{"compound": "SiC", "space_group": "P63mc", "system": "interstitial He at the quadruple Shockley stacking fault (4,4) on (0001), 4H polytype, Zhdanov numbers counted towards the Si face, charge 0, relative to its lowest site in the bulk", "method": "PBEsol on rescaled r²SCAN geometries (VASP)", "remark": "not checked against measurements", "defect site energy at a distance of 0.1 Å from the central plane of the fault in the anion-face direction (coordination: 3 Si, 3 C) [eV]": -0.004}
{"compound": "Si", "space_group": "#227", "system": "Sc_Si at the ISF on the (111) plane, charge -1, relative to its site in the bulk", "method": "HSE06 on r²SCAN geometries (VASP)", "remark": "not checked against measurements", "relative energy of the site with local hexagonal stacking at a distance of 0.4 Å from the middle of the fault [eV]": -0.154, "relative energy of the site with local hexagonal stacking at a distance of 2.8 Å from the middle of the fault [eV]": -0.056}
{"compound": "GaAs", "space_group": "#216", "system": "Si_Ga at the ISF on the (111) plane, charge +1, relative to its site in the bulk on the polar fault's lower-energy side", "method": "HSE06 on r²SCAN geometries (VASP)", "remark": "not checked against measurements; uncertain by about 0.005 eV from the potential step across the fault", "relative energy of the site with local hexagonal stacking 0.4 Å from the fault midplane on the cation-face side [eV]": -0.004, "segregation energy E_seg (negative if favourable) in locally hexagonal stacking, 2.9 Å from the fault centre on the anion-face side [eV]": 0.013, "relative energy of the site with local cubic stacking 3.7 Å from the fault midplane on the cation-face side [eV]": -0.013}